Calculated properties

When RbK3Cl4 (Im-3m) is calculated with r2SCAN, the electronic contribution to the dielectric constant from r2SCAN is 2.54. When Ta2LuTlO8 (C2, no. 5) is calculated with r2SCAN, the electronic contribution to the dielectric constant from r2SCAN is 5.07. We ran r2SCAN on CsK2ScP2O8 (P-3m1, no. 164) and found that its electronic contribution to the dielectric constant from r2SCAN is 2.85. We ran r2SCAN on sulvanite-type TaCu3S4 and found that its electronic contribution to the dielectric constant from r2SCAN is 5.82.